First-principles data

At the LAK on r²SCAN geometries level, an O atom (bonded to 1 In, 1 Ga and 1 Zn; 4.00 Å from the defect) at interstitial H (charge -1; as a hydroxyl; nearest metals Zn at 2.5 Å, In at 2.7 Å, Zn at 2.7 Å, Ga at 3.0 Å and Zn at 3.2 Å) in InGaZnO4 (amorphous, low density, 5.24 g/cm³) (remark: such values missed their lab check; a learned potential made the glass; metals trap two of the electrons, and in HSE06 such forms are almost never as stable as charge +1; includes a lasting rearrangement of the glass) shows a ¹⁷O quadrupole coupling C_Q (eQV_zz/h) of 4.11 MHz.